{"compound": "Pd4Ni5", "space_group": "I4/mmm, no. 139", "system": "(100) surface plane, film 7.8 angstroms in thickness", "method": "HSE06", "calculated band gap [eV]": 0.0}
{"compound": "SiSe", "space_group": "Cmc2_1, no. 36", "system": "nanosheet, 3 ML", "method": "vdW-DF-cx", "electron affinity [eV]": 4.1}